Computed values

We ran HSE06 hybrid DFT on an Al atom (bonded to 1 O at 1.79 Å, 1 C at 1.99 Å and 2 Al at 2.57 to 2.59 Å; 1.2 Å from the defect's centre; 1.2 Å into the amorphous Al2O3 from the interface at the C face (000-1) of 4H-SiC) at an O vacancy (charge -1; spin moment 1 μB; 1.8 Å into the amorphous Al2O3 from the interface at the C face (000-1) of 4H-SiC) in a stack of 4H-SiC(0001) with an overlayer of Al₂O₃ (remark: one small model of the interface) and found that its IAO atomic charge of aluminum in the electronic ground state is 0.49 e.